In2Ga3N4Sb (R3m) by hybrid DFT (HSE06) => calculated energy gap 0.00 eV
tetragonal RbAuF4 (rubidium tetrafluoroaurate) (P4/mmm), at p = 10 GPa by MS0 => DOS near EF (about ±0.2 eV) 0.137 states/eV per atom